{"compound": "ordered Sc₀.₅In₀.₅N", "space_group": "No. 123", "system": "+3% [001] uniaxial strain, lateral dimensions fixed", "method": "DFT (r2SCAN)", "energy relative to the unstrained cell [meV/atom]": 9.504, "uniaxial stress, positive in tension [GPa]": 7.927}
{"compound": "ordered NiSi₀.₂₅Ge₀.₇₅", "space_group": "No. 6", "system": "+2% [001] uniaxial strain, lateral dimensions fixed", "method": "PET-OMat-S (machine-learned potential)", "energy relative to the unstrained cell [meV/atom]": 2.868, "uniaxial stress, positive in tension [GPa]": 3.341}
{"compound": "alpha-quartz BeF₂", "space_group": "No. 152", "system": "+2.25% [112̄0]/[0001] shear strain", "method": "DFT (PBE)", "energy relative to the unstrained cell [meV/atom]": 0.529, "shear stress [GPa]": 0.620}
{"compound": "rutile TiO₂", "system": "uniaxial [001] strain of +2.4%", "method": "DFT (PBE)", "energy relative to the unstrained cell [meV/atom]": 6.507, "uniaxial stress, positive in tension [GPa]": 8.162}
{"compound": "W2Mo2Ge3Si5", "space_group": "Pm", "system": "+1% uniaxial strain along [010]", "method": "DFT (PBEsol)", "energy relative to the unstrained cell [meV/atom]": 1.747, "uniaxial stress, positive in tension [GPa]": 4.159}
{"compound": "CdZn₂O₃", "space_group": "No. 8", "system": "biaxially strained by +3.6% in the (001) plane", "method": "PET-OMat-S (machine-learned potential)", "energy relative to the unstrained cell [meV/atom]": 19.00, "mean in-plane stress, positive in tension [GPa]": 5.941}
{"compound": "Pb₂ZrTiO₆", "space_group": "No. 38", "system": "biaxially strained by -1.5% in the (001) plane", "method": "MACE-MPA-0 (machine-learned potential)", "energy relative to the unstrained cell [meV/atom]": 2.121, "mean in-plane stress, positive in tension [GPa]": -1.413}
{"compound": "K2NiF4-type Ba₂SnO₄", "system": "biaxially strained by -1.2% in the (001) plane", "method": "CHGNet 0.3.0+D3(BJ) (machine-learned potential)", "energy relative to the unstrained cell [meV/atom]": 2.109, "mean in-plane stress, positive in tension [GPa]": -1.849}
{"compound": "2H-SnS2", "space_group": "P-3m1", "system": "+1% biaxial strain in the (0001) plane", "method": "PBEsol+D3(BJ)", "energy relative to the unstrained cell [meV/atom]": 1.726, "mean in-plane stress, positive in tension [GPa]": 1.298}
{"compound": "YSc₄InN₆", "space_group": "No. 8", "system": "+2.4% [010]/[001] shear strain", "method": "DFT (r2SCAN)", "energy relative to the unstrained cell [meV/atom]": 3.049, "shear stress [GPa]": 3.348}
{"compound": "cubic perovskite LaAlO₃", "system": "biaxially strained by +4.5% in the (111) plane", "method": "PBE+D3(BJ)", "energy relative to the unstrained cell [meV/atom]": 56.87, "mean in-plane stress, positive in tension [GPa]": 17.41}
{"compound": "β-WSi₂", "system": "biaxially strained by +0.8% in the (0001) plane", "method": "DFT (PBE)", "energy relative to the unstrained cell [meV/atom]": 2.063, "mean in-plane stress, positive in tension [GPa]": 3.057}
{"compound": "Cu₂O", "space_group": "No. 224", "system": "biaxially strained by -1.5% in the (001) plane", "method": "PET-OMat-S (machine-learned potential)", "energy relative to the unstrained cell [meV/atom]": -0.610, "mean in-plane stress, positive in tension [GPa]": 0.308}
{"compound": "HfGeSi4N8", "space_group": "Pm", "system": "+1.5% uniaxial strain along [010]", "method": "GFN1-xTB (tight binding)", "energy relative to the unstrained cell [meV/atom]": 2.248, "uniaxial stress, positive in tension [GPa]": 3.913}
{"compound": "Li5HfP3", "space_group": "C2/c", "system": "-0.8% biaxial strain in the (001) plane", "method": "DFT (PBE)", "energy relative to the unstrained cell [meV/atom]": 0.739, "mean in-plane stress, positive in tension [GPa]": -0.794}
{"compound": "In₄Al₄P₄Sb₃As", "space_group": "No. 160", "system": "biaxially strained by -0.5% in the (0001) plane", "method": "DFT (r2SCAN)", "energy relative to the unstrained cell [meV/atom]": 0.576, "mean in-plane stress, positive in tension [GPa]": -0.703}
{"compound": "WHfTe4", "system": "sheet, +0.5% biaxial strain in its plane", "method": "DFT (PBE)", "energy relative to the unstrained cell [meV/atom]": 0.511, "mean in-plane stress, positive in tension [N/m]": 0.435}
{"compound": "CsKH₆SnO₆", "space_group": "No. 146", "system": "+3% (0001) biaxial strain, out-of-plane dimension fixed", "method": "MACE-MPA-0 (machine-learned potential)", "energy relative to the unstrained cell [meV/atom]": 3.102, "mean in-plane stress, positive in tension [GPa]": 1.193}
{"compound": "Cu2PbO2", "space_group": "C2/c", "system": "+3.38% shear strain between [001] and [010]", "method": "PW91", "energy relative to the unstrained cell [meV/atom]": 0.678, "shear stress [GPa]": 0.460}
{"compound": "HfZr2TiO8", "space_group": "I-42m", "system": "-2% biaxial strain in the (110) plane", "method": "DFT (r2SCAN)", "energy relative to the unstrained cell [meV/atom]": 4.473, "mean in-plane stress, positive in tension [GPa]": -3.705}
{"compound": "Ni₃TeO₆", "space_group": "No. 146", "system": "biaxially strained by +2% in the (0001) plane", "method": "SevenNet-0 (machine-learned potential)", "energy relative to the unstrained cell [meV/atom]": 6.543, "mean in-plane stress, positive in tension [GPa]": 4.837}
{"compound": "Pt₃PdGeSi₃", "space_group": "No. 6", "system": "biaxially strained by +0.5% in the (010) plane", "method": "PET-MAD-S 1.6 (machine-learned potential)", "energy relative to the unstrained cell [meV/atom]": 0.372, "mean in-plane stress, positive in tension [GPa]": 0.813}
{"compound": "gamma-Si3N4", "space_group": "Fd-3m", "system": "-1.6% biaxial strain in the (110) plane", "method": "DFT (PBEsol)", "energy relative to the unstrained cell [meV/atom]": 10.74, "mean in-plane stress, positive in tension [GPa]": -13.06}
{"compound": "Nb₅C₆", "space_group": "No. 193", "system": "+3.6% [112̄0]/[0001] shear strain", "method": "PET-OMat-S (machine-learned potential)", "energy relative to the unstrained cell [meV/atom]": 5.788, "shear stress [GPa]": 4.241}